First-principles data

zinc blende gallium arsenide, Si(As)–Te(As) pair | HSE06 | net spin moment (charge 0): 0 μB
4H-silicon carbide, point defect Cu(i), growth conditions giving the lowest defect formation energy | r²SCAN with HSE06 band edges | formation energy with Fermi level in mid gap: 4.80 eV
InSbS3 (Pnma), interstitial H | r²SCAN+rVV10 with HSE06 band edges | transition level above valence band (+1/-1): 1.83 eV | transition level below conduction band (+1/-1): 0.30 eV
(041) Dy2RuB6 surface (Pbam), B termination above 2 B | r²SCAN | work function: 3.79 eV
L12-ordered Mn3Ir, isolated Si impurity | r²SCAN (remark: it replaces Mn) | heat of solution at saturation: 0.51 eV | change of volume: -2.8 Å³ per solute atom
Bi10Mo3O24 (C2), interstitial Bi, in the growth that favours it most | r²SCAN with HSE06 band edges (remark: further charges may be stable) | formation energy with Fermi level at valence band top (charge +5): -4.98 eV | formation energy with Fermi level at valence band top (charge +4): -4.40 eV | formation energy with Fermi level at valence band top (charge +3): -3.94 eV | formation energy with Fermi level at valence band top (charge +2): -1.38 eV | formation energy with Fermi level at valence band top (charge +1): 0.77 eV | formation energy with Fermi level at valence band top (charge 0): 3.76 eV
Ce0.25La0.75Fe2P2 (I4/mmm), statistically disordered mixed crystal | r²SCAN | mean sizes of spin moments in atomic spheres (Ce): 0.99 μB | mean sizes of spin moments in atomic spheres (Fe): 2.33 μB
CuMg2InS4 (I-42m), point defect N(S) | DD-RSH-CAM (remark: further charges may be stable) | transition level above valence band (0/-1): 2.43 eV | transition level below conduction band (0/-1): 0.90 eV
BaSi7P10 (P1), point defect P(i), growth conditions giving the lowest defect formation energy | r²SCAN with HSE06 band edges (remark: further charges may be stable) | formation energy with Fermi level in mid gap: 1.52 eV
Mg4CdS5 (I-4m2), point defect Li(Cd) | r²SCAN with HSE06 band edges | unpaired electrons (charge +1): 0.00 | unpaired electrons (charge 0): 1 | unpaired electrons (charge -1): 0.00
Sr2Ge3O8 (C2/m), point defect Al(Ge), Wyck. 4h, x/a = 0, y/b = 0.26, z/c = 0.5 | HSE06 | transition level above valence band (+1/-1): 1.28 eV | transition level below conduction band (+1/-1): 3.39 eV
zirconium diphosphide (Pnma), point defect V(P)^{0}, P-rich growth conditions, 4c site at fractional coordinates (0.11, 0.25, 0.46) | r²SCAN | unrelaxed formation energy: 1.30 eV | change of net moment: 0.0 μB